Computed values

Task: estimate the transition-state theory on optB88-vdW//r²SCAN+rVV10 (no better than guessing on published processes) result for the initial uptake of bis(cyclopentadienyl)ruthenium with no inhibitor on W(110), with half a layer of O in threefold hollows (2×1) versus amorphous SiO2 with 4.1 OH per nm² (precursor at 10 Pa) (remark: r2SCAN+rVV10 missed its lab check on sticking probabilities; first steps on ideal surfaces, not a film's selectivity; one patch of a glass that a learned potential made; the slab has a lower form; this approach missed its lab check on selectivity; uptake on O-covered W may be too high).
Answer: log10(rate on O-covered W / rate on SiO2) at 250 °C 8.0 and log10(rate on O-covered W / rate on SiO2) at 350 °C 6.0